LAK predicts that monoclinic TlAg₃Se₂ (space group No. 12) (-1.6% isotropic strain within the (001) plane) (remark: doubtful) has a reciprocal of the direction-averaged inverse hole effective mass of 0.428 mₑ.